First-principles data

1. Co$_2$BiO$_6$ in P$\bar{3}$1m: r2SCAN meta-GGA (remark: the magnetic order is undecided) magnetic moment per atom 0.15 Bohr magnetons per atom
2. magnesium orthotellurate (Mg$_3$TeO$_6$) in R3: r2SCAN+rVV10 magnetic moment per atom 0.00 Bohr magnetons per atom